compound & symmetry & functional & remark & result \\
\hline
In$_2$Ba$_5$As & No. 140 & r2SCAN meta-GGA & - & elastic constant (C11) 35.4 GPa; elastic constant (C12) 19.7 GPa; elastic constant (C13) 16.2 GPa; elastic constant (C33) 25.7 GPa; elastic constant (C44) 10.3 GPa; elastic constant (C66) 9.1 GPa \\
Ca$_5$Ge$_4$ & No. 12 & r2SCAN meta-GGA & - & elastic constant (C11) 67.8 GPa; elastic constant (C12) 31.4 GPa; elastic constant (C13) 30.8 GPa; elastic constant (C22) 101 GPa; elastic constant (C23) 23.2 GPa; elastic constant (C33) 81.5 GPa \\
AuRu$_2$Sc$_3$ & No. 123 & r2SCAN meta-GGA & - & elastic constant (C11) 251 GPa; elastic constant (C12) 88.8 GPa; elastic constant (C13) 88.1 GPa; elastic constant (C33) 222 GPa; elastic constant (C44) 52.5 GPa; elastic constant (C66) 55.6 GPa \\
Ti2MnRh2CuAl2 & P-4m2 & r2SCAN meta-GGA & - & elastic constant (C11) 337 GPa; elastic constant (C12) 107 GPa; elastic constant (C13) 139 GPa; elastic constant (C33) 291 GPa; elastic constant (C44) 115 GPa; elastic constant (C66) 88.9 GPa \\
SnAgPr & No. 186 & r2SCAN meta-GGA & - & elastic constant (C11) 135 GPa; elastic constant (C12) 59.3 GPa; elastic constant (C13) 43.8 GPa; elastic constant (C33) 94.6 GPa; elastic constant (C44) 49.9 GPa \\
Rb2AgTaS4 & Fddd & r2SCAN+rVV10 & - & elastic constant (C44) 5.0 GPa; elastic constant (C55) 6.9 GPa; elastic constant (C66) 11.4 GPa \\
In$_3$Pd$_4$Zr$_2$ & No. 164 & r2SCAN meta-GGA & - & elastic constant (C11) 199 GPa; elastic constant (C12) 113 GPa; elastic constant (C13) 94.9 GPa; elastic constant (C33) 171 GPa; elastic constant (C44) 21.6 GPa; elastic constant (C14) 20.9 GPa \\
C10H5F5Fe & P21/m & r2SCAN+rVV10 & elastically unstable & elastic constant (C11) 33.2 GPa; elastic constant (C12) 8.0 GPa; elastic constant (C13) 3.8 GPa; elastic constant (C22) 16.7 GPa; elastic constant (C23) 11.0 GPa; elastic constant (C33) 21.8 GPa \\
ZrOF$_2$ & No. 52 & r2SCAN meta-GGA & - & elastic constant (C11) 47.4 GPa; elastic constant (C12) 12.1 GPa; elastic constant (C13) 41.1 GPa; elastic constant (C22) 38.1 GPa; elastic constant (C23) 31.5 GPa; elastic constant (C33) 76.4 GPa \\
CrSiF6·4H2O & P21/c & r2SCAN+U+rVV10 & - & elastic constant (C44) 10.9 GPa; elastic constant (C55) 27.1 GPa; elastic constant (C66) 16.9 GPa; elastic constant (C15) -12.8 GPa; elastic constant (C25) -3.9 GPa; elastic constant (C35) -11.8 GPa \\
FeMnB$_2$ & No. 26 & r2SCAN meta-GGA & - & elastic constant (C44) 170 GPa; elastic constant (C55) 198 GPa; elastic constant (C66) 191 GPa \\
EuB$_2$F$_8$ & No. 12 & r2SCAN meta-GGA & - & elastic constant (C46) -15.3 GPa \\
TaNd$_3$O$_7$ & No. 63 & r2SCAN meta-GGA & - & elastic constant (C11) 238 GPa; elastic constant (C12) 102 GPa; elastic constant (C13) 102 GPa; elastic constant (C22) 275 GPa; elastic constant (C23) 120 GPa; elastic constant (C33) 310 GPa \\
Sr3NbV2O9 & P2 & r2SCAN+U & - & elastic constant (C46) 3.8 GPa \\
Zn$_{10}$Ni$_2$Ca & No. 69 & r2SCAN meta-GGA & - & elastic constant (C11) 168 GPa; elastic constant (C12) 56.3 GPa; elastic constant (C13) 60.5 GPa; elastic constant (C22) 129 GPa; elastic constant (C23) 89.6 GPa; elastic constant (C33) 138 GPa \\
Ga$_5$Co$_{11}$Mn$_4$ & No. 166 & r2SCAN meta-GGA & - & elastic constant (C11) 350 GPa; elastic constant (C12) 117 GPa; elastic constant (C13) 83.4 GPa; elastic constant (C33) 379 GPa; elastic constant (C44) 84.7 GPa; elastic constant (C14) -45.3 GPa \\
Bi$_2$MoTi$_8$ & No. 12 & r2SCAN meta-GGA & - & elastic constant (C11) 141 GPa; elastic constant (C12) 63.1 GPa; elastic constant (C13) 55.6 GPa; elastic constant (C22) 190 GPa; elastic constant (C23) 81.6 GPa; elastic constant (C33) 173 GPa \\
Ti$_2$HfAs & No. 63 & r2SCAN meta-GGA & - & elastic constant (C44) 77.2 GPa; elastic constant (C55) 94.9 GPa; elastic constant (C66) 85.3 GPa \\
Ga$_3$Zr$_5$S & No. 193 & r2SCAN meta-GGA & - & elastic constant (C11) 244 GPa; elastic constant (C12) 77.0 GPa; elastic constant (C13) 69.3 GPa; elastic constant (C33) 200 GPa; elastic constant (C44) 78.2 GPa \\
Ga$_2$IrRuLa & No. 119 & r2SCAN meta-GGA & - & elastic constant (C11) 197 GPa; elastic constant (C12) 98.5 GPa; elastic constant (C13) 87.0 GPa; elastic constant (C33) 168 GPa; elastic constant (C44) 32.9 GPa; elastic constant (C66) 70.1 GPa \\
PrAuBi2 & P4/nmm & r2SCAN+rVV10 & - & elastic constant (C11) 102 GPa; elastic constant (C12) 47.5 GPa; elastic constant (C13) 60.6 GPa; elastic constant (C33) 84.6 GPa; elastic constant (C44) 26.0 GPa; elastic constant (C66) 34.5 GPa \\
Ta$_2$CrSeS$_5$ & No. 8 & r2SCAN+rVV10 & - & elastic constant (C44) 9.8 GPa; elastic constant (C55) 11.8 GPa; elastic constant (C66) 53.3 GPa; elastic constant (C15) -2.3 GPa; elastic constant (C25) 3.0 GPa; elastic constant (C35) -0.5 GPa \\
KGdTe4 & P4/nbm & r2SCAN+rVV10 & - & elastic constant (C11) 67.6 GPa; elastic constant (C12) 39.0 GPa; elastic constant (C13) 12.6 GPa; elastic constant (C33) 37.4 GPa; elastic constant (C44) 14.7 GPa; elastic constant (C66) 45.1 GPa \\
PtRb$_2$C$_2$ & No. 164 & r2SCAN meta-GGA & - & elastic constant (C11) 39.4 GPa; elastic constant (C12) 19.3 GPa; elastic constant (C13) 8.9 GPa; elastic constant (C33) 319 GPa; elastic constant (C44) 5.3 GPa; elastic constant (C14) -2.9 GPa \\
MoAgF$_6$ & No. 2 & r2SCAN+U & - & elastic constant (C44) 9.6 GPa; elastic constant (C55) 9.1 GPa; elastic constant (C66) 5.2 GPa; elastic constant (C14) -4.9 GPa; elastic constant (C15) 5.7 GPa; elastic constant (C16) -1.0 GPa \\
Cr$_4$NiZnO$_8$ & No. 8 & r2SCAN+U & - & elastic constant (C11) 296 GPa; elastic constant (C12) 138 GPa; elastic constant (C13) 138 GPa; elastic constant (C22) 322 GPa; elastic constant (C23) 137 GPa; elastic constant (C33) 338 GPa \\
Sr(PF6)F & P-1 & r2SCAN meta-GGA & - & elastic constant (C24) 1.3 GPa; elastic constant (C25) 0.3 GPa; elastic constant (C26) 5.6 GPa; elastic constant (C34) -1.4 GPa; elastic constant (C35) -8.6 GPa; elastic constant (C36) 0.0 GPa \\
NiC$_4$N$_6$ & No. 136 & r2SCAN meta-GGA & elastically unstable & elastic constant (C11) 28.2 GPa; elastic constant (C12) 31.2 GPa; elastic constant (C13) 56.2 GPa; elastic constant (C33) 220 GPa; elastic constant (C44) 11.4 GPa; elastic constant (C66) 23.3 GPa \\
Sc$_5$Te$_6$ & No. 12 & r2SCAN+rVV10 & - & elastic constant (C46) 15.1 GPa \\
In$_2$Zn$_3$F$_8$ & No. 12 & r2SCAN+rVV10 & - & elastic constant (C44) 13.4 GPa; elastic constant (C55) 8.8 GPa; elastic constant (C66) 3.0 GPa; elastic constant (C15) -0.9 GPa; elastic constant (C25) -3.6 GPa; elastic constant (C35) -11.7 GPa \\
Sc$_3$GeS$_2$ & No. 71 & r2SCAN meta-GGA & - & elastic constant (C44) 52.4 GPa; elastic constant (C55) 89.0 GPa; elastic constant (C66) 54.2 GPa \\
TmCoGa5 & P4/mmm, no. 123 & r2SCAN meta-GGA & - & elastic constant (C11) 197 GPa; elastic constant (C12) 40.2 GPa; elastic constant (C13) 59.2 GPa; elastic constant (C33) 190 GPa; elastic constant (C44) 58.3 GPa; elastic constant (C66) 52.2 GPa \\